First-principles data

| formula | symmetry | case | functional | G [GPa] | Young's modulus (Y) [GPa] | experiment |
|---|---|---|---|---|---|---|
| barium beryllium nitride (BaBe$_2$N$_2$) | No. 139 | - | r²SCAN+rVV10 | 104 | 251 | - |
| spinel ZnCo$_2$O$_4$ | - | - | r2SCAN | 91.6 | 243 | - |
| magnesium vanadium boride (MgV$_2$B$_6$) | No. 166 | - | r2SCAN | 242 | 546 | - |
| MoO(PO$_4$) | No. 85 | - | r²SCAN+U | 47 | 109 | - |
| HgCrO4 | P21/c | - | r²SCAN+rVV10 | 17 | 43 | - |
| Rb$_2$SiF$_6$ | No. 164 | no spin | r2SCAN | 15 | 39 | - |
| TlBaBiSnTe5 | Cmc21 | - | r²SCAN+rVV10 | 14.5 | 37 | - |
| lithium zirconium nitride (Li$_2$ZrN$_2$) | No. 164 | - | r2SCAN | 122.1 | 285 | - |
| Re$_2$SiAs$_2$ | No. 116 | - | r²SCAN+rVV10 | 100 | 261 | - |
| HgCr2O4 | Fd-3m | - | PBE | 44 | 120 | - |
| lithium tantalum oxide (LiTaO$_3$) | No. 62 | - | r2SCAN | 77.1 | 179 | LiTaO3 (R3c): Young's modulus = 200 GPa (approximate value); LiTaO3 (trigonal, R3c): shear modulus = 92.02 GPa (298 K, Hill average of measured adiabatic single-crystal elastic constants) |
| Ni2ZnB | C2/m | - | r2SCAN | 75 | 199 | - |
| lithium molybdenum oxide (Li$_4$MoO$_5$) | No. 87 | - | r2SCAN | 79.4 | 187 | - |
| tantalum copper silicide (TaCuSi$_2$) | No. 129 | - | r2SCAN | 112 | 278 | - |
| B2 IrAl | - | - | PBE | 109 | 282 | - |
| Ni$_2$B$_7$P$_{11}$ | No. 44 | - | PBE | 125 | 295 | - |